DFT results

Li3Al2 (R-3m) was studied in DFT (r2SCAN), where its volumetric mass density equals 1.54 g/cm^3, its energy above the convex hull of competing phases equals -8 meV per atom, its cohesive energy equals 2.58 eV/atom and its electronic DOS g(E_F) equals 0.19 per eV per atom.

A (0001) slab of Sc₆IrO₁₂ (R3̄, rhombohedral) was studied in DFT (r2SCAN), where its ionization energy equals 6.31 eV.

La₆UO₁₂ (R3̄, rhombohedral) was studied in DFT (r2SCAN), where its shear modulus G equals 53 GPa and its Young modulus equals 140 GPa.

Within r2SCANh, AgCuZnGeTe4 (I-4) is found to have a heat of formation of -0.27 eV/atom.